Formula; Space group; Functional; Result
TaNiPd2; No. 59; DFT (r2SCAN); "unscreened plasma energy of the conduction electrons 3.87 eV; minimum Drude plasma frequency over polarization directions 3.15 eV; ħω of the lowest plasmon 9.83 eV; solar energy absorption of an opaque layer 44 %; luminous transmittance of a 10 nm thick film 15 %; hyperbolic spectral bandwidth Δ(ħω) 0.00 eV"
Ca2MgPd4Sb3; No. 115; DFT (r2SCAN); "unscreened plasma energy of the conduction electrons 4.15 eV; minimum Drude plasma frequency over polarization directions 3.99 eV; ħω of the lowest plasmon 13.29 eV; plasmonic figure of merit −ε′/ε″ at 633 nm 0.60; solar energy absorption of an opaque layer 43 %; luminous transmittance of a 10 nm thick film 50 %"
Sr2LaPd4Ge4; No. 71; DFT (r2SCAN); "unscreened plasma energy of the conduction electrons 3.71 eV; minimum Drude plasma frequency over polarization directions 2.16 eV; ħω of the lowest plasmon 12.65 eV; plasmonic figure of merit −ε′/ε″ at 633 nm 0.48; solar energy absorption of an opaque layer 43 %; luminous transmittance of a 10 nm thick film 45 %"
BaAu; No. 62; DFT (r2SCAN); "unscreened plasma energy of the conduction electrons 2.89 eV; minimum Drude plasma frequency over polarization directions 2.67 eV; ħω of the lowest plasmon 7.33 eV; plasmonic figure of merit −ε′/ε″ at 633 nm 0.51; solar energy absorption of an opaque layer 47 %; luminous transmittance of a 10 nm thick film 55 %"